[HSE06] Si dangling bond (three C back bonds) near the interface of SiO2 with the polar faces of 4H-SiC, 0.8 Å into the 4H-SiC from interface 1, the Si face, (0001), of 4H-SiC against SiO2, total charge +1, reaction: Si-H + H in a bond of the channel → bare Si + H2 (remark: one path at one site in one model; the H2 is bound to the site; an end point may not be fully relaxed; this method missed its lab check): energy of the initial state relative to the neutral dangling bond alone, H2 in the gas and a hole at the valence edge of 4H-SiC = -1.01 eV, energy of the transition state relative to the neutral dangling bond alone, H2 in the gas and a hole at the valence edge of 4H-SiC = -0.49 eV, energy of the final state relative to the neutral dangling bond alone, H2 in the gas and a hole at the valence edge of 4H-SiC = -1.41 eV